Calculated properties

crystal, space group, method, result
monoclinic Al₄Ga₂N₃P₃, #8, rVV10, highest zone-centre vibration of the computed cell 634.7 cm⁻¹; energy of mixing from Al2NP and Ga2NP in the R3m structure -4.591 meV/atom
orthorhombic LaNi₂Si, #59, PET-OMat-S (machine-learned potential), bulk modulus 92 GPa